{"compound": "kesterite InZn₂CuS₄", "method": "DFT-r2SCAN", "ρ [g cm⁻³]": 4.46, "energy above the lowest-energy combination of other phases [meV/atom]": 4, "E_coh [eV per atom]": 3.44}
{"compound": "CaTlI₃", "space_group": "Cmcm", "method": "DFT-r2SCAN", "formation enthalpy [eV per atom]": -1.43}
{"compound": "In₄AgCa", "space_group": "Cmcm", "method": "DFT-r2SCAN", "G [GPa]": 20, "modulus of elasticity [GPa]": 54}
{"compound": "TiGeSi", "space_group": "Cmcm", "system": "(131) facet", "method": "DFT-r2SCAN", "remark": "on (131), with the saddle 0.25 eV below the gas", "r²SCAN barrier height Eb for dissociative chemisorption of gaseous H₂O [eV]": 0.00}
{"compound": "CaBiO3", "space_group": "R3", "method": "DD-RSH-CAM with spin-orbit coupling", "calculated energy gap [eV]": 3.83}
{"compound": "SrSb₂O₄", "space_group": "C2/m", "system": "carriers: electrons", "method": "DFT-HSE06", "smallest HSE06 direct gap between the first and second conduction bands near the band edge (up to 5 eV) [eV]": 0.04}
{"compound": "Co₃Ni₂O₈", "space_group": "C2/m", "method": "DFT-r2SCAN", "magnetic moment per atom [μB/atom]": 0.00}
{"compound": "ordered Mg₀.₂Hg₀.₈S", "space_group": "I4̄m2", "method": "r2SCAN+rVV10", "compression modulus [GPa]": 62}
{"compound": "Bi₄As₂S₃", "space_group": "P3̄m1", "method": "DFT-r2SCAN", "DOS effective mass of electrons mde [m0]": 0.35, "m*_DOS,h [m0]": 2.30, "averaged hole mass from the r2SCAN meta-GGA [m0]": 0.41, "minimum energy separation to the next conduction band for states near the CBM [eV]": 0.47, "electron effective mass in the lightest direction [m0]": 0.10, "magnitude of the exchange splitting of the conduction band edge [eV]": 0.00}
{"compound": "CdCa₂P₂", "space_group": "Cmc2₁", "method": "DFT-r2SCAN", "ρ [g cm⁻³]": 3.56, "energy above the lowest-energy combination of other phases [meV/atom]": -49, "E_coh [eV per atom]": 3.49}
{"compound": "Mg3NiO4", "space_group": "Pm-3m", "method": "DFT-r2SCAN", "ρ [g cm⁻³]": 4.42, "energy above the lowest-energy combination of other phases [meV/atom]": -10, "E_coh [eV per atom]": 5.18}
{"compound": "Al₂GaAs₃", "space_group": "Cc", "method": "a search for surface states (r2SCAN)", "remark": "may differ on a face or cut of like energy", "semilocal-DFT surface bandgap [eV]": 1.25}
{"compound": "InZnSc", "space_group": "P6₃mc", "method": "DFT-r2SCAN", "surface energy γ of the lowest-energy face in its most stable termination [J/m2]": 1.02, "work function of the most stable termination of the lowest-energy surface [eV]": 4.38}
{"compound": "InFe₆₄Si₆₃", "space_group": "Pm3̄m", "method": "DFT-r2SCAN", "ρ [g cm⁻³]": 6.94, "energy above the lowest-energy combination of other phases [meV/atom]": 25, "E_coh [eV per atom]": 4.90, "total DOS at the Fermi energy [per eV per atom]": 0.07}
{"compound": "Ga₃CuAs₂Te₂", "space_group": "P4̄m2", "method": "HSE06+D3", "magnetic moment per atom [μB/atom]": 0.00}
{"compound": "Si7C", "space_group": "P-43m", "system": "(310) surface", "method": "r2SCAN+rVV10", "γ_surf [J/m2]": 1.41}
{"compound": "BiZrMg", "space_group": "P4/nmm", "system": "(001) facet", "method": "DFT-PBEsol", "γ_surf [J/m2]": 0.49}
{"compound": "V₂InO₆", "space_group": "C2/m", "method": "r2SCAN+rVV10", "formation enthalpy [eV per atom]": -2.41}
{"compound": "Sr₃Cs₂Cl₈", "space_group": "C2/m", "method": "DFT-r2SCAN", "calculated energy gap [eV]": 5.81}
{"compound": "trigonal V₆C₅", "system": "(21̄1̄4) facet", "method": "DFT-r2SCAN", "γ_surf [J/m2]": 2.03}
{"compound": "Ruddlesden–Popper Sn₂Ba₃O₇", "method": "DFT-r2SCAN", "ε_elec from r2SCAN": 4.12}
{"compound": "Sn₃In₂Ba₃", "space_group": "Cmcm", "method": "r2SCAN+rVV10", "V/N [Å³/atom]": 35.4}
{"compound": "Al₂CuTi", "space_group": "P4/mmm", "system": "(100) facet", "method": "DFT-r2SCAN", "γ_surf [J/m2]": 1.99}
{"compound": "Fe6AlGe", "space_group": "R-3m", "system": "(11-20) surface, slab: large", "method": "DFT-r2SCAN", "ΔE_ads(COOH) at the r²SCAN level [eV]": -1.70, "ΔE_ads(HCOO) at the r²SCAN level [eV]": -2.13, "ΔEad(COOH) − ΔEad(HCOO) from DFT with r²SCAN [eV]": 0.425}